DFT results

W7Nb (P-4m2), uniaxial strain ε = -0.8% along [100]; LDA (remark: doubtful); density of states within about 0.2 eV of the Fermi energy 0.450 states/eV per atom
ordered Hf0.5Zr0.5MoC2 (C2/m), biaxial ε_∥ = -2.4%, (001) plane; GGA-PBEsol; density of states within about 0.2 eV of the Fermi energy 0.294 states/eV per atom; total energy per atom referenced to zero strain 25.64 meV atom⁻¹; average in-plane normal stress (+ tensile, − compressive) -16.07 GPa
V2O3 (vanadium sesquioxide) (R-3m), biaxial ε_∥ = -1.6%, (0001) plane; GGA-PBEsol; density of states within about 0.2 eV of the Fermi energy 0.439 states/eV per atom; total energy per atom referenced to zero strain 8.001 meV atom⁻¹; average in-plane normal stress (+ tensile, − compressive) -4.213 GPa
LaPd2 (P6/mmm), biaxial ε_∥ = +1%, (0001) plane; PBEsol+SOC; density of states within about 0.2 eV of the Fermi energy 0.605 states/eV per atom; average band velocity magnitude at E_F 4.086 10⁵ m/s
rock-salt indium phosphide; optB88-vdW; density of states within about 0.2 eV of the Fermi energy 0.581 states/eV per atom; average band velocity magnitude at E_F 6.954 10⁵ m/s; VRH shear modulus G 36.16 GPa; modulus of elasticity (Hill average) 92.65 GPa; single-crystal elastic constant C11 143.8 GPa; single-crystal elastic constant C12 33.90 GPa; vs lab value: InP (F-43m): shear modulus = 34 GPa, Young's modulus = 89 GPa
Sr2SbVO6 (P4/mmm); r²SCAN+rVV10; density of states within about 0.2 eV of the Fermi energy 0.235 states/eV per atom; DOS spin polarization near E_F 81.65 %; largest single-site spin moment (m_max) 1.579 μ_B
TiYO3 (P3m1), under 20 GPa pressure; LDA; density of states within about 0.2 eV of the Fermi energy 0.531 states/eV per atom; DOS spin polarization near E_F 51.57 %; largest single-site spin moment (m_max) 0.461 μ_B; vs lab value: TiYO3 (Pnma) at ambient pressure: ordered moment = 0.77 μB (powder, for Ti, low temperature, neutron diffraction)
Zr2NbN3 (P-3m1); GGA-PBEsol; density of states within about 0.2 eV of the Fermi energy 0.374 states/eV per atom